Simulation summary

monoclinic Bi4 Pd3 Pt1 [Cm] by DFT-r2SCAN => avg. Bader vol. (Pd) 18.9 Å³, avg. Bader vol. (Pt) 21.5 Å³, avg. Bader vol. (Bi) 23.5 Å³
orthorhombic Cr3 Ni2 Rh3 [Immm] by DFT-r2SCAN => avg. Bader vol. (Cr) 10.1 Å³, avg. Bader vol. (Ni) 11.8 Å³, avg. Bader vol. (Rh) 16.1 Å³